Computed values

GGA-PBEsol run on BaCuO2 in Cmcm, (001) surface, 4.0 Å film finished: ionization potential (IP) = 3.93 eV
PET-OMat-S+D3(BJ) (machine-learned potential) run on ZnPS3 in C2/m, sheet, 1 layer finished: energy of cleavage = 0.31 J m-2
GGA-PBEsol run on (100)-oriented GeSi2C2Sn surface in Imm2, film thickness 7.8 Å finished: calculated E_gap = 0.00 eV
GGA-PBEsol run on TaB (tantalum monoboride) in Fm-3m finished: density of states within about 0.2 eV of the Fermi energy = 0.188 states/eV per atom, average Fermi velocity = 6.185 10⁵ m/s